Mg2ZnTe3 (space group Cc, No. 9) | r²SCAN+rVV10 | specific heat capacity at constant volume cV (T = 298 K): 0.285 J g⁻¹ K⁻¹
kotoite-type Cd3(BO3)2 | r2SCAN | frequency of the most intense IR-active phonon: 1230 cm-1 | intensity of the strongest IR band: 2771 km/mol | ΣI_IR: 7761 km/mol | ωLO,max: 1353 cm-1
PdCr2O6 (space group Pnnm, No. 58), T = 300 K | r²SCAN+U | frequency at 50% cumulative lattice thermal conductivity for 100 nm grains: 128 cm-1 | frequency at 90% cumulative lattice thermal conductivity for 100 nm grains: 278 cm-1
La2Pt2O7 (space group Fd-3m, No. 227), T = 600 K | r2SCAN | third- to second-order force ratio F3/F2 in percent at classical thermal displacements: 19 | % of heat-carrying phonon scattering from 4ph processes: 10 | off-diagonal contribution to lattice thermal conductivity in percent: 9
CuCdAlTe3 (space group Cm, No. 8), electron carriers | r²SCAN + SOC | S (300 K, doping 1e+18 cm⁻³): -241 uV/K | S (300 K, doping 1e+19 cm⁻³): -102 uV/K | S (300 K, doping 1e+20 cm⁻³): -90 uV/K | S (300 K, doping 1e+21 cm⁻³): -24 uV/K
Eu2H3Cl (space group P-3m1, No. 164) | r2SCAN | NN Eu–H separation: 2.34 Å | H–H nearest-neighbor distance: 2.54 Å | NN Eu–Cl separation: 3.08 Å
Au3TiTe4 (space group P-43m) | PBEsol + SOC | Fermi velocity vF (rms): 0.33 ×10⁶ m/s | logarithmic average phonon frequency ω_log: 6.8 meV | coupling-weighted RMS phonon energy: 12 meV | product λ⟨ω²⟩ of electron-phonon coupling strength and mean-square phonon energy: 78 meV² | energy below which phonons contribute 50% of the EPC constant λ: 5.7 meV | phonon cutoff energy: 28 meV
CdGeO3 perovskite | r2SCAN | one-dimensional rms displacement of Cd atoms at 298 K: 0.071 Å | one-dimensional rms displacement of Ge atoms at 298 K: 0.054 Å | one-dimensional rms displacement of O atoms at 298 K: 0.074 Å
TlErP2Se6 (space group P2_1, No. 4), T = 600 K | r²SCAN+rVV10 | κL along a in a single 100 nm grain: 0.40 W/m·K | phonon thermal conductivity in the b direction inside one 100 nm grain: 0.42 W/m·K | lattice thermal conductivity along the c axis within a single 100 nm grain: 0.25 W/m·K
ZnInCrS4 (space group Imma) | r²SCAN and PBEsol+U | high-frequency relative permittivity: 8.45 | ionic part of the relative permittivity: 4.74 | index of refraction (n): 2.91 | linear birefringence: 0.092 | electronic zero-frequency reflectivity R(0): 0.238 | electronic polarizability: 23.5 Å³ per formula unit
Cu2MgSn3S8 (space group R-3m, No. 166) | r2SCAN | one-dimensional rms displacement of Cu atoms at 298 K: 0.140 Å | one-dimensional rms displacement of Mg atoms at 298 K: 0.100 Å | one-dimensional rms displacement of Sn atoms at 298 K: 0.088 Å | one-dimensional rms displacement of S atoms at 298 K: 0.086 Å
CuFeCr4Se4S4 (space group F-43m, No. 216) | r2SCAN | one-dimensional rms displacement of Cu atoms at 0 K: 0.052 Å | one-dimensional rms displacement of Fe atoms at 0 K: 0.043 Å | one-dimensional rms displacement of Cr atoms at 0 K: 0.042 Å | one-dimensional rms displacement of Se atoms at 0 K: 0.040 Å | one-dimensional rms displacement of S atoms at 0 K: 0.048 Å
tetragonal TlSe (space group I4/mcm), electrons | r²SCAN + SOC (remark: The undoped crystal's own electrons and holes change the coefficient by 10 μV/K or more up to 10¹⁸ per cm³ at 300 K, up to 10¹⁹ at 600 K and up to 10²⁰ at 900 K, and the second set's often at heavier doping and lower temperature too. Those values hang on the gap, and on giving electrons and holes the same relaxation time. r2SCAN usually makes a gap too narrow. HSE06 gives these bands a gap of 0.44 eV) | S (300 K, doping 1e+18 cm⁻³): -274 uV/K | S (300 K, doping 1e+19 cm⁻³): -231 uV/K | S (300 K, doping 1e+20 cm⁻³): -84 uV/K | S (300 K, doping 1e+21 cm⁻³): -40 uV/K
SrCd2As2 (space group P-3m1, No. 164), valence-band holes | HSE06 + SOC | peak thermoelectric power factor per relaxation time at room temperature for a thermopower magnitude of 100 μV/K or more: 4.5 ×10¹⁰ W/(m K² s) | peak thermoelectric power factor per relaxation time at 600 K for a thermopower magnitude of 100 μV/K or more: 16 ×10¹⁰ W/(m K² s) | peak thermoelectric power factor per relaxation time at 900 K for a thermopower magnitude of 100 μV/K or more: 36 ×10¹⁰ W/(m K² s)
LuWO4Cl (space group P-1, No. 2) | r2SCAN | NN W–O separation: 1.76 Å | NN Lu–O separation: 2.21 Å | NN Lu–Cl separation: 2.68 Å
kesterite-type Ag2ZnGeS4 | r2SCAN | one-dimensional rms displacement of Ag atoms at 298 K: 0.173 Å | one-dimensional rms displacement of Zn atoms at 298 K: 0.124 Å | one-dimensional rms displacement of Ge atoms at 298 K: 0.099 Å | one-dimensional rms displacement of S atoms at 298 K: 0.118 Å
δ-Y2S3, valence-band holes | HSE06 + SOC | S (900 K, doping 1e+18 cm⁻³): 638 uV/K | S (900 K, doping 1e+19 cm⁻³): 440 uV/K | S (900 K, doping 1e+20 cm⁻³): 248 uV/K | S (900 K, doping 1e+21 cm⁻³): 95 uV/K
Sr3Mg2Cu2P4 (space group P-3m1, No. 164) | r2SCAN | u_rms of Sr along c at 298 K: 0.087 Å | root mean square atomic displacement (Sr, ⊥ c, 298 K): 0.088 Å | u_rms of Mg along c at 298 K: 0.089 Å | root mean square atomic displacement (Mg, ⊥ c, 298 K): 0.089 Å | u_rms of Cu along c at 298 K: 0.094 Å | root mean square atomic displacement (Cu, ⊥ c, 298 K): 0.097 Å
Cu6GeNbS8 (space group P6_3mc, No. 186) | r2SCAN (remark: without LO-TO splitting) | highest optical phonon frequency at Γ: 435 cm-1
Mg2TeSe (space group R3m), at 300 K | r²SCAN+rVV10 | ω at 50% κph accumulation: 43 cm-1 | ω at 90% κph accumulation: 85 cm-1
CuCd2GaTe4 (space group I-42m, No. 121) | r²SCAN+rVV10 | formation energy: -0.39 eV/atom
orthorhombic Y2W3O12, valence-band holes | r²SCAN + SOC (remark: The holes are so heavy that they may hop rather than move in bands, which the calculation assumes) | S (900 K, doping 1e+18 cm⁻³): 856 uV/K | S (900 K, doping 1e+19 cm⁻³): 658 uV/K | S (900 K, doping 1e+20 cm⁻³): 459 uV/K | S (900 K, doping 1e+21 cm⁻³): 262 uV/K
YAu2Si2 (space group I4/mmm, No. 139) | r2SCAN | superconducting critical temperature Tc at μ* = 0.10: 0.41 K | superconducting critical temperature Tc at μ* = 0.16: 0.00 K
Sr2PdHfO6 (space group P2_1/c, No. 14), T = 300 K | r2SCAN | phonon thermal conductivity along the a axis: 3.9 W/m·K | κL along b: 3.8 W/m·K | κL along c: 3.8 W/m·K
Ag5BiF8 (space group I-4m2, No. 119), valence-band holes | HSE06 + SOC | S (600 K, doping 1e+18 cm⁻³): 777 uV/K | S (600 K, doping 1e+19 cm⁻³): 579 uV/K | S (600 K, doping 1e+20 cm⁻³): 381 uV/K | S (600 K, doping 1e+21 cm⁻³): 185 uV/K
Ba2TaN3 (space group C2/c) | r2SCAN | N a-axis RMS displacement at 298 K: 0.116 Å | root-mean-square displacement of nitrogen atoms along b at 298 K: 0.110 Å | u_rms of N along c at 298 K: 0.102 Å
ZrPd2Pt5 (space group I4/mmm, No. 139) | PBEsol + SOC | λe-ph: 0.30 | proportion of the total e-ph coupling strength λ carried by the three lowest-lying branches: 25 % | superconducting transition temperature: 0.00 K | anisotropic superconducting transition temperature: 0.00 K | electronic specific heat coefficient γ including electron-phonon enhancement: 26 mJ/(K² mol of formula units) | electronic density of states N(EF) for both spin directions: 1.06 per eV per atom
Ca2GeBr6 (space group P-31m, No. 162) | r²SCAN+rVV10 | u_rms of Ca along c at 298 K: 0.190 Å | root mean square atomic displacement (Ca, ⊥ c, 298 K): 0.125 Å | u_rms of Ge along c at 298 K: 0.173 Å | root mean square atomic displacement (Ge, ⊥ c, 298 K): 0.129 Å | u_rms of Br along c at 298 K: 0.154 Å | root mean square atomic displacement (Br, ⊥ c, 298 K): 0.151 Å
zinc blende GaN (space group F-43m, No. 216) | r2SCAN | valence band edge slope dE_v/dT at room temperature with fixed lattice parameters: 0.16 meV/K | zero-point renormalization of the valence band maximum at fixed lattice parameters: 103 meV | valence band edge shift at room temperature (fixed lattice): 131 meV
Cu3NbTe2Se2 (space group Cmm2, No. 35) | r²SCAN and r²SCAN+rVV10 | high-frequency relative permittivity: 8.32 | ionic part of the relative permittivity: 0.31 | index of refraction (n): 2.88 | linear birefringence: 0.132 | electronic zero-frequency reflectivity R(0): 0.235 | electronic polarizability: 32.4 Å³ per formula unit
HoPtSn (space group P-62m, No. 189) | r2SCAN | mean Ho on-site force constant: 104 N/m | mean Pt on-site force constant: 113 N/m | mean Sn on-site force constant: 141 N/m
CaCr2(PO4)2 (space group P-1, No. 2) | r²SCAN+U and HSE06 | low-frequency dielectric constant: 8.9